DFT results

DFT-HSE06 gives rhombohedral rubidium potassium zinc antimonide Rb2K2ZnSb2 (space group No. 166) a calculated electronic band gap of 1.52 eV. DFT-HSE06 predicts that trigonal lithium hafnium bromide Li2HfBr6 (space group No. 162) has a calculated electronic band gap of 4.34 eV. DFT-HSE06 gives orthorhombic GeV2O4F2 (space group No. 62) a calculated electronic band gap of 3.14 eV. DFT-HSE06 gives Ba2PmAg5S6 (space group C2/m) (remark: 4f levels left out) a calculated electronic band gap of 2.13 eV. r²SCAN+rVV10 gives monoclinic RbPHSe3 (space group No. 12) a calculated electronic band gap of 1.40 eV. r²SCAN+U gives rhombohedral silver nickel fluoride Ag6NiF8 (space group No. 148) a calculated electronic band gap of 0.89 eV. DFT-r2SCAN predicts that tetragonal Nb2RuPdSn2 intermetallic (space group No. 122) has a calculated electronic band gap of 0.78 eV. r²SCAN+rVV10 gives orthorhombic (H3O)SO3Cl (space group No. 62) a calculated electronic band gap of 5.10 eV. DFT-r2SCAN gives orthorhombic CaYPdAu intermetallic (space group No. 38) a calculated electronic band gap of 0.00 eV. DFT-HSE06 gives monoclinic cesium neptunium oxide Cs5NpO5 (space group No. 12) a calculated electronic band gap of 0.00 eV. DFT-HSE06 gives orthorhombic C12H12Br2CdN4O6 (space group No. 43) a calculated electronic band gap of 2.87 eV. DFT-HSE06 predicts that rhombohedral thallium dysprosium hafnium sulfide Tl3Dy3HfS8 (space group No. 166) (remark: 4f levels left out) has a calculated electronic band gap of 1.75 eV. r²SCAN+U gives orthorhombic Co3OF5 (space group No. 31) a calculated electronic band gap of 1.51 eV. DFT-HSE06 gives monoclinic FeCH3PO3·H2O (space group No. 4) a calculated electronic band gap of 4.11 eV. r²SCAN+rVV10 predicts that trigonal sodium lithium osmium bromide NaLiOsBr6 (space group No. 163) has a calculated electronic band gap of 0.33 eV. DFT-HSE06 gives AgV2O6 (space group C2/c) a calculated electronic band gap of 1.79 eV.